First-principles data

Ba2TiTaO6 (P4/mmm), -0.75% biaxial strain in the (001) plane; PBE; N(E) within ~0.2 eV of E_F: 0.233 states/eV per atom; E(ε) − E(0): 1.891 meV atom⁻¹; average of the two in-plane principal stresses (tension taken as positive): -2.739 GPa
KCaZrTaO6 (F-43m), pressure: 6 GPa; r2SCAN; cell length a: 8.037 angstrom; density: 5.723 g/cm3; nearest-neighbor distance averaged over all atoms: 2.149 angstrom; shortest Ca–neighbor distance in the first coordination shell: 2.842 angstrom; longest Ca–neighbour distance in the first coordination sphere: 2.842 angstrom; volume change: -2.990 %
InGa4AsSb4 (R3m); rVV10 (remark: doubtful: it includes the strain energy of another functional's geometry); ΔH_f: -0.13 eV/atom
Al2AsSb (P3m1); LDA; polycrystalline shear wave velocity: 2.935 km/s; Θ_D (elastic): 331.1 K
Ti2ZrSi2 (I4/mmm); PBEsol (remark: without LO-TO splitting); highest Γ-point phonon frequency: 509 cm⁻¹
rock-salt NaCl (Fm-3m), at 4 GPa; SCAN; calculated band-gap energy: 6.50 eV [observed: NaCl (NaCl structure, Fm-3m) at ambient pressure: band gap = 8.6 eV]
BiPb2NbO6 (Amm2); PBEsol; effective mass of electrons: 0.54 m_e
In2GaAlSb4 (P3m1); PBE; density: 5.079 g/cm3; nearest-neighbor distance averaged over all atoms: 2.757 angstrom; cell length a: 4.531 angstrom; lattice constant c: 14.96 angstrom; ⟨d_NN⟩ (Sb site, 4-fold coordination): 2.786 angstrom